PBEsol on r2SCAN+rVV10 geometries run on Bi/Sc co-doped BaTiO₃ perovskite (4 Bi replacing Ba and 4 Sc replacing Ti per 8 f.u.), one SQS supercell, zero stress, Cc symmetry, apc ≤ bpc ≤ cpc (remark: not checked against measurements) finished: ⟨Z*aa⟩ of Ba = 2.93 e, mean Born charge of barium in the b direction = 2.93 e, Born effective charge along c averaged over all Ba ions = 2.85 e, ⟨Z*aa⟩ of Bi = 4.67 e, mean Born charge of bismuth in the b direction = 4.67 e, Born effective charge along c averaged over all Bi ions = 3.42 e